First-principles data

| Crystal | System | Method | Remark | Result |
|---|---|---|---|---|
| hydroxylated α-cristobalite SiO2(101) with 4.9 single silanols per nm² | etch step (*O)3Si(OH) + HF(g) → (*O)3SiF + H2O(g) (HF replacing OH), 1.63 nm² supercell | HSE06-D3(BJ)//r²SCAN+rVV10 | not checked against measurements | adsorption energy E_ads prior to reaction, with negative values for exothermic adsorption -0.65 eV; ΔE_rxn (separated reactants → separated products) -0.23 eV; E_rxn at the best site found, isolated reactants to isolated products -0.32 eV; energy of the adsorbed product state with respect to the separated reactants -0.58 eV; E_des(product) 0.35 eV |
| otherwise H-terminated Si(001)-(2×1) | reaction Si2H6(g) → SiH3* + SiH3* (dissociative adsorption) at the two atoms of one dimer (bare Si and bare Si), 2.36 nm² supercell | RPBE//r²SCAN+rVV10 | not checked against measurements | E_ads of the unreacted molecule (negative = bound) 0.14 eV; product energy referenced to the separated reactants -1.90 eV |
| m-HfO2(001), clean surface | etch step CF3I(g) → CF3 (on 1 O) + I (on 2 Hf) (CF3I breaking its C-I bond), 1.06 nm² supercell | r²SCAN+rVV10 | not checked against measurements; the surface is metastable, as it has a lower form | adsorption energy E_ads prior to reaction, with negative values for exothermic adsorption -0.79 eV; energy of reaction, separated reactants to product -3.17 eV |
| fluorinated β-Ga2O3(010), θ(F) = 11.6 nm⁻² | ligand transfer F* + TiCl4 → Cl* + TiFCl3, which hands Cl to a top Ga atom (originally bonded to 3 F and 2 O; already with 1 Cl in place of as many F), 1.37 nm² supercell | rev-vdW-DF2//r²SCAN+rVV10 | not checked against measurements; the surface is metastable, as it has a lower form | adsorption energy E_ads prior to reaction, with negative values for exothermic adsorption -0.97 eV; energy of the adsorbed product state with respect to the separated reactants -0.91 eV |
| H-covered 4H-SiC(000-1) with bilayer steps, apart from the reacting sites | reaction SiCl4(g) → SiCl3* + Cl* (dissociative adsorption) at two neighbouring atoms of a step's edge (bare Si and bare Si), 2.62 nm² supercell | r²SCAN+rVV10 | not checked against measurements; a structure isn't fully relaxed; its electronic state is in doubt | E_ads of the unreacted molecule (negative = bound) -0.40 eV; product energy referenced to the separated reactants -3.04 eV |
| clean Ge(001)-2x1 | reaction AsH3(g) → AsH2* + H* (dissociative adsorption) at the two atoms of one dimer (bare Ge and bare Ge), 2.56 nm² supercell | RPBE//r²SCAN+rVV10 | not checked against measurements | E_ads of the unreacted molecule (negative = bound) -0.20 eV; product energy referenced to the separated reactants -1.01 eV |
| clean Si(001)-2×1 | reaction SiH3CH3(g) → SiH2CH3* + H* (dissociative adsorption; SiH2CH3 goes to the Ge atom and H to the Si atom) at the two atoms of one dimer (bare Si and bare Ge), 2.36 nm² cell | RPBE//r²SCAN+rVV10 | not checked against measurements | E_ads of the unreacted molecule (negative = bound) 0.04 eV; product energy referenced to the separated reactants -1.28 eV |
| pristine GaAs(001) c(4×4)β | reaction Si2H6(g) → SiH3* + SiH3* (dissociative adsorption) at the two atoms of one dimer (bare As and bare As), at the center dimer of a dimer block, 1.28 nm² supercell | RPBE//r²SCAN+rVV10 | not checked against measurements | E_ads of the unreacted molecule (negative = bound) 0.34 eV |
| bare monoclinic ZrO2(-111) slab | etch step PF3(g) → F (on 1 Zr) + PF2 (on 1 O and 2 Zr) (PF3 breaking its P-F bond), cell area 1.33 nm² | r²SCAN+rVV10 | not checked against measurements; the path starts from an adduct | adsorption energy ΔE_ads of the unreacted species (more negative = more strongly bound) -1.49 eV |
| α-phase Al2O3(0001) surface after hydroxylation, with an areal density of bridging OH of 15.3 nm⁻² | reaction O-H* + SiMe2(NMe2)2 → O-SiMe2(NMe2)* + HNMe2 (first ligand exchange), 1.37 nm² supercell | RPBE//r²SCAN+rVV10 | not checked against measurements | E_ads of the unreacted molecule (negative = bound) 0.59 eV; ΔE_rxn from the separated reactants to the separated products 0.14 eV; pre-desorption reaction energy, from separated reactants to adsorbed products 0.31 eV; energy required to desorb the gaseous product -0.17 eV |
| clean Si(001)-(2×1) with one top-layer Sn neighbour that is not bonded to the reaction site, at the nearest like site | reaction AsH3(g) → AsH2* + H* (dissociative adsorption) at the two atoms of one dimer (bare Si and bare Si), 2.36 nm² supercell | r²SCAN+rVV10 | not checked against measurements; the adsorbed state is at another site | E_ads of the unreacted molecule (negative = bound) -1.00 eV |
| H-passivated GaN(0001), except at the reaction site | reaction NH3(g) + CH3* → NH2* + CH4(g) (exchange with a surface group; the molecule's H atom bonds to the surface group's C atom, and the rest of the molecule stays on the surface) at a surface Sc atom next to Ga, H-covered to 0.75 monolayer, next to an H-covered Ga, 1.05 nm² periodic surface cell | rev-vdW-DF2//r²SCAN+rVV10 | not checked against measurements | E_ads of the unreacted molecule (negative = bound) -1.82 eV; ΔE_rxn from the separated reactants to the separated products -2.18 eV; pre-desorption reaction energy, from separated reactants to adsorbed products -2.41 eV; energy required to desorb the gaseous product 0.24 eV |
| α-AlF3(01-12) at its sixfold-coordinated site | ligand transfer F* + SiCl4 → Cl* + SiFCl3, which hands Cl to a top Al atom (originally bonded to 6 F; already with 2 Cl in place of as many F), 1.92 nm² supercell | r²SCAN+rVV10 | not checked against measurements | adsorption energy E_ads prior to reaction, with negative values for exothermic adsorption -0.67 eV |
| H-passivated GaN(0001), except at the reaction site | reaction H2(g) + CH3* → H* + CH4(g) (exchange with a surface group; the molecule's H atom bonds to the surface group's C atom, and the rest of the molecule stays on the surface) at a surface Ga atom, H-covered to 0.75 monolayer, next to an H-covered Ga, 1.05 nm² periodic surface cell | ωB97M-V//r²SCAN+rVV10 | not checked against measurements | E_ads of the unreacted molecule (negative = bound) -0.26 eV; ΔE_rxn from the separated reactants to the separated products -0.14 eV; pre-desorption reaction energy, from separated reactants to adsorbed products -0.52 eV; energy required to desorb the gaseous product 0.39 eV |